{"compound": "tBuOH adsorbed on bare monoclinic ZrO2(-111)", "system": "molecular adsorption, coverage 0.75 nm⁻²", "method": "ωB97M-V//r²SCAN+rVV10", "remark": "at best metastable, as a reacted form is lower in r2SCAN+rVV10", "adsorption energy (negative if bound) [eV]": -1.64}
{"compound": "bare TiN(100)", "system": "surface Ti atom (bonded to 5 N, and to I of the adsorbate; 0.1 Å below the adsorbate-free surface's top heavy atom) beside intact adsorbed HI, coverage 0.86 per nm²", "method": "RPBE ΔSCF on r²SCAN+rVV10 geometries", "remark": "its lab check passed, but had no case like this; its calibration, in a metal, may not carry over; at best metastable, as a reacted form is lower", "core-level Ti 2p3/2 binding energy (from the Fermi level, calibrated to one measured line) [eV]": 454.79}
{"compound": "freestanding (010)-oriented nonpolar Pbcn HfO₂ thin film with a thickness of 6 cation layers", "system": "indexed with a = 4.9 Å, b = 5.7 Å, c = 5.2 Å, coverage of 2 H₂O per 25 Å² on each surface", "method": "HSE06 on r²SCAN+rVV10 geometries", "remark": "not checked against measurements; it may have no barrier to the lower form; sensitive to the arrangement of H; only metastable; the k-mesh can miss a band edge", "ionisation energy (face with the higher vacuum level) [eV]": 7.51, "ionisation energy (face with the lower vacuum level) [eV]": 7.48, "electron affinity (face with the higher vacuum level) [eV]": 1.02, "electron affinity (face with the lower vacuum level) [eV]": 0.99, "theoretical band gap (counting any surface states) [eV]": 6.49}
{"compound": "clean GaN(10-10)", "system": "surface Ga atom (bonded to 4 N, and to Al of the adsorbate; 1.1 Å below the adsorbate-free surface's top heavy atom) beside reacted AlMe3 (split into CH3Al (on Ga and N) and 2 × CH3 (on Ga)), at a coverage of 1.01/nm²", "method": "PBEsol ΔSCF on r²SCAN+rVV10 geometries", "remark": "its lab check passed, but had no case like this; other products may be lower", "core-level Ga 2p3/2 binding-energy shift (relative to the substrate's own line) [eV]": 0.20}